Within DFT (PBE), Hf₂GeO₆ (P1̄) is found to have a net moment of 0.0 μB/atom.
the LuMgTl (112̄0) surface (P6̄2m) was studied in r2SCAN meta-GGA, where its surface energy equals 1.1 J/m2.